{"formula": "the second transition state in the aqueous cleavage of the Si-Ge bond of Si(OH)3-GeH3 (a cluster model of SiGe) by HF with H3O⁺", "case": "3 further explicit waters, etchant at 1 mol/L, its parts already together, associative path; at this point: Si-Ge breaks", "xc": "B3LYP-D4/C-PCM", "Si-Ge distance (bond to the leaving group) [Å]": 3.214, "magnitude of the imaginary frequency [cm-1]": 84}